Crystal & System & Method & Remark & Forward barrier [eV] & Reverse barrier [eV] & Reaction energy (final less initial state) [eV] \\
\hline
C dangling bond back-bonded to three Si atoms near the SiO$_{2}$/4H-SiC(11$\bar{2}$0) interface & 0.8 Å into the 4H-SiC from interface 2, total charge 0, reaction: C• + H2 → C-H + H & r2SCAN+rVV10 & one path at one site in one model; the same calculation in HSE06 missed its lab check & 0.88 & 0.59 & 0.29 \\